Q: What does GGA-PBEsol give for CaTaNO2 (space group I4/mcm, no. 140)?
A: The second-order elastic constant C33 is 522.8 GPa, the second-order elastic constant C44 is 116.7 GPa, the Poisson's ratio νH in the Hill approximation is 0.235, the longitudinal acoustic velocity (polycrystalline average) is 7.018 km/s, the S-wave velocity of the polycrystalline material is 4.128 km/s and the θD from the mean sound velocity is 594.7 K.